Computed values

NiCo₂F₈ (P1, no. 1); r2SCAN+U; computed band gap 1.99 eV
BaSc₂Sn₃ (P1̄, no. 2); r²SCAN (remark: the magnetic order is undecided); largest atomic moment 0.14 μB; magnetisation 0.00 T; size of the spin polarisation at Fermi level 0.00 %; lead of parallel spins over the best other order 0.0 meV per magnetic atom
Mg₂Pd₃Ti₂O₁₂ (P1̄, no. 2); r2SCANh; net magnetic moment 0.00 μB/atom
Ca3MoO5 (P63/mmc); r²SCAN; density 3.86 g/cm³; energy above competing phases 249 meV/atom; cohesive energy 5.55 eV/atom
V2MoIn (Fm-3m); r²SCAN; formation energy 0.06 eV/atom
GeMo₂N₄ (Amm2, no. 38); r²SCAN; largest atomic moment 0.92 μB; magnetisation 0.00 T; size of the spin polarisation at Fermi level 0.00 %; lead of parallel spins over the best other order -119 meV per magnetic atom
SnNbSe₄ (C2/m, no. 12); r2SCAN+rVV10; net magnetic moment 0.00 μB/atom
ZrMo₂O₅ (Cmcm, no. 63); r²SCAN; formation energy -2.38 eV/atom
AlVO4-type AlPO₄; r²SCAN; bulk modulus 144 GPa; vs experiment: AlPO4 (phase not stated): bulk modulus = 36 GPa
LuSc₂V₃Ge₃ (Immm, no. 71); r²SCAN; shear modulus 61 GPa; Young's modulus 150 GPa
MgHg₂Se₃ (Imm2, no. 44); r2SCAN+rVV10; net magnetic moment 0.00 μB/atom
(101̄0)-oriented low-pressure Mg₃BN₃ surface; r²SCAN; surface energy 1.09 J/m2